PBEsol gives tetragonal (P42/nmc) Hf0.25Zr0.75O2 with La on 6.25% of the cation sites and compensating vacancies on 1.56% of the O sites (stress-free, one quasi-random Zr23Hf7La2O63 cell) (remark: not checked against measurements) a direction-averaged optical permittivity of 5.42. HSE06 gives tetragonal (P42/nmc) Hf0.5Zr0.5O2 with Sr on 3.12% of the cation sites, compensating vacancies on 1.56% of the O sites and uncompensated vacancies on 1.56% of the O sites (stress-free, one quasi-random Zr16Hf15SrO62 cell) (remark: not checked against measurements; the tetragonal cell is distorted, and is tetragonal only on average) a direction-averaged optical permittivity of 4.70. HSE06 gives monoclinic (P21/c) HfO2 with Sc on 6.25% of cation sites and H on 3.12% of anion sites (zero pressure, one Hf30Sc2O62H2 SQS) (remark: not checked against measurements) a direction-averaged optical permittivity of 4.27. LDA predicts that Mg/W co-doped tetragonal Hf0.5Zr0.5O2 (P42/nmc) with 6.25% Mg and 6.25% W on the cation sites (zero pressure, one Hf14Zr14Mg2W2O64 SQS) (remark: not checked against measurements; the tetragonal cell is distorted, and is tetragonal only on average) has a direction-averaged optical permittivity of 5.37. PBEsol gives monoclinic (P21/c) HfO2 with Sr on 3.12% of the cation sites and Ta on 6.25% of the cation sites (stress-free, one quasi-random Hf29Ta2SrO64 cell) (remark: not checked against measurements) a direction-averaged optical permittivity of 5.00. r2SCAN predicts that cation-codoped polar orthorhombic Hf0.5Zr0.5O2 containing Ba (3.12% of cation sites) and W (3.12% of cation sites) (zero pressure, one Hf15Zr15BaWO64 SQS) (remark: not checked against measurements) has a direction-averaged optical permittivity of 4.91. PBEsol predicts that tetragonal P42/nmc HfO2 co-doped with Al on 6.25% of cation sites and H on 3.12% of anion sites (zero pressure, one Hf30Al2O62H2 SQS) (remark: not checked against measurements; the tetragonal cell is distorted, and is tetragonal only on average; the cell is held, and may deform if free) has a direction-averaged optical permittivity of 5.08. PBEsol predicts that (La, Mo) co-doped monoclinic ZrO2 (P21/c) with 12.5% La and 6.25% Mo on the cation sites (zero pressure, one Zr26La4Mo2O64 SQS) (remark: not checked against measurements; the monoclinic phase is strongly distorted) has a direction-averaged optical permittivity of 5.43. HSE06 gives monoclinic (P21/c) Hf0.5Zr0.5O2 with La on 6.25% of the cation sites and W on 3.12% of the cation sites (stress-free, one quasi-random Zr15Hf14La2WO64 cell) (remark: not checked against measurements) a direction-averaged optical permittivity of 4.42. r²SCAN+rVV10 gives lanthanum–yttrium co-doped tetragonal HfO2 (P42/nmc), on 3.12% and 3.12% of cation sites respectively, with 1.56% of O sites vacant as compensation (zero pressure, one Hf30LaYO63 SQS) (remark: not checked against measurements; the tetragonal cell is distorted, and is tetragonal only on average) a direction-averaged optical permittivity of 4.71. PBEsol gives lutetium-doped tetragonal HfO2 (space group P42/nmc) with Lu on 6.25% of its cation sites and compensating vacancies on 1.56% of its O sites (ε_xx = ε_yy = +2% referred to the polar phase's (001) plane, this phase's own lowest-energy orientation, one SQS realization, Hf30Lu2O63) (remark: not checked against measurements; the tetragonal cell is distorted, and is tetragonal only on average) a direction-averaged optical permittivity of 4.92. LDA predicts that monoclinic (P21/c) Hf0.5Zr0.5O2 with Sc on 12.5% of the cation sites and W on 6.25% of the cation sites (stress-free, one quasi-random Hf13Zr13Sc4W2O64 cell) (remark: not checked against measurements) has a direction-averaged optical permittivity of 5.32. r²SCAN+rVV10 gives Sr/Nb co-doped tetragonal HfO2 (P42/nmc) with 3.12% Sr and 6.25% Nb on the cation sites (zero pressure, one Hf29Nb2SrO64 SQS) (remark: not checked against measurements; the tetragonal cell is distorted, and is tetragonal only on average) a direction-averaged optical permittivity of 4.84. r2SCAN predicts that Ca/Mo co-doped tetragonal ZrO2 (P42/nmc) with 6.25% Ca and 6.25% Mo on the cation sites (zero pressure, one Zr28Ca2Mo2O64 SQS) (remark: not checked against measurements; the tetragonal cell is distorted, and is tetragonal only on average) has a direction-averaged optical permittivity of 5.07. r²SCAN+rVV10 gives europium-doped tetragonal ZrO2 (space group P42/nmc) with Eu on 12.5% of its cation sites and compensating vacancies on 3.12% of its O sites (zero pressure, one Zr28Eu4O62 SQS) (remark: not checked against measurements; the cell is held, and may deform if free) a direction-averaged optical permittivity of 4.97. r²SCAN+rVV10 predicts that magnesium-doped tetragonal Hf0.25Zr0.75O2 (space group P42/nmc) with Mg on 3.12% of its cation sites and compensating vacancies on 1.56% of its O sites (zero pressure, one Zr24Hf7MgO63 SQS) (remark: not checked against measurements) has a direction-averaged optical permittivity of 4.96.